First-principles data

With rigid-ion Morse (force field), we obtain for Mg2TiGeO6 [No. 146] an elastic tensor component C44 of 59.90 GPa, an isotropic Poisson ratio (VRH) of 0.292, a speed of sound (longitudinal, polycrystalline) of 8.191 km/s, a transverse sound velocity v_t of the polycrystalline aggregate of 4.437 km/s and a Debye characteristic temperature from elastic data of 678.8 K.
With MACE-MPA-0+D3(BJ) (machine-learned potential), we obtain for Ga2AlN3 [P3m1] an elastic tensor component C44 of 88.72 GPa.
Calculations on Ga5AlAs5Sb [No. 156] with GFN1-xTB (tight binding) yield an elastic tensor component C44 of 21.35 GPa.
Calculations on Ti3Co3GeSi2 [No. 174] with MACE-MPA-0 (machine-learned potential) yield an elastic tensor component C44 of 117.0 GPa.